Calculated properties

crystal & space group & functional & absorption cross section per unit volume of a small sphere in water from 400 to 700 nm [μm²/μm³] & absorption cross section per unit volume of a small sphere in water from 700 to 1350 nm [μm²/μm³] \\
\hline
Zr2Mo2C3 & C2/m & r2SCAN & 13 & 5.5 \\